With r2SCAN+rVV10, we obtain for F at an interstitial site (F<sub>i</sub>) in ordered ZnTe<sub>0.5</sub>Se<sub>0.5</sub> (P-4m2, No. 115) (remark: may include the filling of a band) a F binding energy (one added atom) of 2.07 eV. With r2SCAN meta-GGA, we obtain for F at an interstitial site (F<sub>i</sub>) in L12 titanium trialuminide a F binding energy (one added atom) of 1.71 eV, an excess volume of the cell with one added F atom over the pristine cell of 13.6 Å^3 and a ΔM<sub>tot</sub> of the cell on adding one F atom of 0.00 Bohr magnetons. With r2SCAN meta-GGA, we obtain for interstitial F in Co4Ni15Ge (P4/mmm) a F binding energy (one added atom) of -0.66 eV, an excess volume of the cell with one added F atom over the pristine cell of 14.4 Å^3 and a ΔM<sub>tot</sub> of the cell on adding one F atom of 0.28 Bohr magnetons. With r2SCAN meta-GGA, we obtain for F at an interstitial site (F<sub>i</sub>) in Zr<sub>3</sub>Cu<sub>4</sub>Ge<sub>6</sub> (I4/mmm, No. 139) a F binding energy (one added atom) of 1.30 eV, an excess volume of the cell with one added F atom over the pristine cell of 15.4 Å^3 and a ΔM<sub>tot</sub> of the cell on adding one F atom of 0.00 Bohr magnetons. With r2SCAN meta-GGA, we obtain for F at an interstitial site (F<sub>i</sub>) in Mn<sub>2</sub>Fe<sub>7</sub> (P-3m1, No. 164) (remark: with a doubt in its output) a F binding energy (one added atom) of 0.91 eV. With r2SCAN meta-GGA, we obtain for F at an interstitial site (F<sub>i</sub>) in Ti<sub>2</sub>C (dititanium carbide) (Fd-3m, No. 227) a F binding energy (one added atom) of 4.56 eV, an excess volume of the cell with one added F atom over the pristine cell of 3.4 Å^3 and a ΔM<sub>tot</sub> of the cell on adding one F atom of 0.00 Bohr magnetons. Calculations on F at an interstitial site (F<sub>i</sub>) in orthorhombic SrNbO<sub>3</sub> with r2SCAN meta-GGA yield a F binding energy (one added atom) of 3.21 eV, an excess volume of the cell with one added F atom over the pristine cell of 2.7 Å^3 and a ΔM<sub>tot</sub> of the cell on adding one F atom of 0.00 Bohr magnetons. With r2SCAN meta-GGA, we obtain for F at an interstitial site (F<sub>i</sub>) in Sc<sub>2</sub>Zn<sub>3</sub>Ga<sub>3</sub> (Pmmm, No. 47) (remark: with the framework broken) a F binding energy (one added atom) of 2.82 eV. Calculations on F at an interstitial site (F<sub>i</sub>) in Mg<sub>2</sub>Cd<sub>3</sub>In<sub>6</sub> (P-1, No. 2) with r2SCAN meta-GGA (remark: for that concentration alone) yield a F binding energy (one added atom) of 4.12 eV. Calculations on F at an interstitial site (F<sub>i</sub>) in FeAl<sub>6</sub> (Cmcm, No. 63) with r2SCAN meta-GGA yield a F binding energy (one added atom) of 2.85 eV, an excess volume of the cell with one added F atom over the pristine cell of 9.1 Å^3 and a ΔM<sub>tot</sub> of the cell on adding one F atom of 0.00 Bohr magnetons. Calculations on F at an interstitial site (F<sub>i</sub>) in Ni<sub>2</sub>Pt<sub>3</sub> (P-1, No. 2) with r2SCAN meta-GGA yield a F binding energy (one added atom) of 0.18 eV, an excess volume of the cell with one added F atom over the pristine cell of 13.1 Å^3 and a ΔM<sub>tot</sub> of the cell on adding one F atom of 0.89 Bohr magnetons.